Simulation summary

formula	space group	method	real dielectric function ε_1(633 nm)	imaginary dielectric function ε_2(633 nm)
Fe5Ta	Cmmm	r2SCAN meta-GGA	0.33	27